First-principles data

| Formula | Method | Remark | Electron barrier from the lower sheet into the upper [eV] |
|---|---|---|---|
| MoSSe/antimonene bilayer | r2SCAN+rVV10 with HSE06 band edges | - | -0.224 |
| LaOBr on SnS | r2SCAN+rVV10 with HSE06 band edges | - | 0.537 |
| PtSTe/GeSe bilayer | r2SCAN+rVV10 with HSE06 band edges | - | -0.610 |
| WSSe/MoTeS bilayer | r2SCAN+rVV10 with HSE06 band edges | - | 1.36 |
| BiI₃/SnS bilayer | r2SCAN+rVV10 with HSE06 band edges | - | -1.63 |
| Mo0.25W0.75S2 on HfSeS | r2SCAN+rVV10 with HSE06 band edges | - | 0.793 |
| Ca(OH)₂/GeS bilayer | r2SCAN+rVV10 with HSE06 band edges | - | 1.99 |
| Ca(OH)2 on WS2 | r2SCAN+rVV10 with HSE06 band edges | - | 2.80 |
| LaOCl/arsenene bilayer | r2SCAN+rVV10 with HSE06 band edges | - | 1.38 |
| BiOCl/SnSb₂Te₄ bilayer | r2SCAN+rVV10 with HSE06 band edges | - | -0.253 |
| ZrSe₃/PdS₂ bilayer | r2SCAN+rVV10 with HSE06 band edges | - | -0.619 |
| WTeS on MoSi2N4 | r2SCAN+rVV10 with HSE06 band edges | - | -0.780 |
| YOI on SnS2 | r2SCAN+rVV10 with HSE06 band edges | - | 2.51 |
| Bi₂Te₃/Bi₂Se₃ bilayer | r2SCAN+rVV10 with HSE06 band edges | - | 0.264 |
| Ca(OH)₂/GaSe bilayer | r2SCAN+rVV10 with HSE06 band edges | - | 2.36 |
| SnSe/GeBi₂Te₄ bilayer | r2SCAN+rVV10 with HSE06 band edges | unreliable, as it has next to no gap | 1.41 |
| InOCl on GeSe | r2SCAN+rVV10 with HSE06 band edges | - | -1.27 |
| BiOCl/MoₓW₁₋ₓS₂ (x = 0.5) bilayer | r2SCAN+rVV10 with HSE06 band edges | - | -0.663 |
| Ca(OH)₂/In2Se3-tet bilayer | r2SCAN+rVV10 with HSE06 band edges | - | 3.01 |
| WSe₂/BiI₃ bilayer | r2SCAN+rVV10 with HSE06 band edges | - | 1.12 |
| MgI₂/MoTe₂ bilayer | r2SCAN+rVV10 with HSE06 band edges | - | 1.16 |
| phosphorene/SiH bilayer | r2SCAN+rVV10 with HSE06 band edges | - | -1.22 |
| PdSe₂/MoO₃ bilayer | r2SCAN+rVV10 with HSE06 band edges | unreliable, as it has next to no gap | 1.44 |
| MgI₂/WSi₂N₄ bilayer | r2SCAN+rVV10 with HSE06 band edges | - | 0.454 |
| HfSe₃/HfNCl bilayer | r2SCAN+rVV10 with HSE06 band edges | - | -0.524 |
| InSe/HfNI bilayer | r2SCAN+rVV10 with HSE06 band edges | - | -0.180 |
| MoTeS/MoSeTe bilayer | r2SCAN+rVV10 with HSE06 band edges | unreliable, as it has next to no gap | -1.18 |
| ZrSe₂/GeS bilayer | r2SCAN+rVV10 with HSE06 band edges | - | -1.69 |
| WSe₂/WS₂ bilayer | r2SCAN+rVV10 with HSE06 band edges | - | 0.278 |
| WS₂/GeH bilayer | r2SCAN+rVV10 with HSE06 band edges | - | -0.655 |
| MoS2 on PdSe2 | r2SCAN+rVV10 with HSE06 band edges | - | -0.409 |
| MoₓW₁₋ₓSe₂ (x = 0.75)/PtS₂ bilayer | r2SCAN+rVV10 with HSE06 band edges | - | 0.442 |